First-principles data

Task: estimate the DFT-r2SCAN result for CuPbNaS2 (P2/c).
Answer: electron effective mass 0.40 m_e

Task: estimate the r²SCAN+U result for CoAg3F6 (Immm).
Answer: electron effective mass 0.54 m_e

Q: What does DFT-r2SCAN give for Ba3CoC3N3 (P6_3/m)?
A: The electron effective mass is 1.00 m_e.

Task: estimate the DFT-r2SCAN result for IrLa3O7 (Cmcm).
Answer: electron effective mass 3.70 m_e

Q: What does r²SCAN+rVV10 give for CsAu2PS4 (I222)?
A: The electron effective mass is 0.65 m_e.

Q: What does r²SCAN+U give for Fe4Nd2Ba2O11 (Cmmm)?
A: The electron effective mass is 2.20 m_e.

Task: estimate the r²SCAN+rVV10 result for Na2LiNpCl8 (P2/m).
Answer: electron effective mass 20.00 m_e

Task: estimate the r²SCAN+rVV10 result for C13H10ClNO2 (P-1).
Answer: electron effective mass 5.70 m_e

Q: What does r²SCAN+rVV10 give for C5H5Br2N3 (Pbcn)?
A: The electron effective mass is 2.60 m_e.

Task: estimate the DFT-r2SCAN result for hexagonal tungsten disilicide.
Answer: electron effective mass 0.40 m_e

Q: What does r²SCAN+U give for BiMnO5P (P-1)?
A: The electron effective mass is 1.50 m_e.

Q: What does DFT-r2SCAN give for SrBa3F8 (I4/mmm)?
A: The electron effective mass is 0.59 m_e.

Task: estimate the r²SCAN+rVV10 result for FeSbO2At (P21/m).
Answer: electron effective mass 4.40 m_e

Task: estimate the r²SCAN+U result for PdNi2F8 (C2/m).
Answer: electron effective mass 5.40 m_e

Q: What does r²SCAN+rVV10 give for N2SeS2O2 (C2/c)?
A: The electron effective mass is 3.70 m_e.

Task: estimate the r²SCAN+rVV10 result for C11H11NOS2 (P-1).
Answer: electron effective mass 3.80 m_e

Task: estimate the r²SCAN+rVV10 result for AuCs4SF (I4mm).
Answer: electron effective mass 0.83 m_e

Q: What does DFT-r2SCAN give for CrSc2Tl3S6 (C2/m)?
A: The electron effective mass is 1.80 m_e.

Q: What does r²SCAN+rVV10 give for C20H32Cl9In3P4 (P1)?
A: The electron effective mass is 5.30 m_e.

Task: estimate the DFT-r2SCAN result for Cd3TeO6 (P21/c).
Answer: electron effective mass 0.22 m_e

Task: estimate the r²SCAN+rVV10 result for Rb2HgSeBr6 (I4/mmm).
Answer: electron effective mass 0.33 m_e

Task: estimate the r²SCAN+U result for SrNi2Ti2O7 (Fmm2).
Answer: electron effective mass 2.90 m_e

Task: estimate the r²SCAN+rVV10 result for RuK2Br6 (C2/m).
Answer: electron effective mass 9.20 m_e

Task: estimate the DFT-r2SCAN result for half-Heusler BiRhHf.
Answer: electron effective mass 0.23 m_e